Computed values

CrOCl in Pmmn by B3LYP (remark: it relaxed far from the starting structure) => theoretical E_gap 3.54 eV; vs experiment: band gap = 2.8 eV (bulk)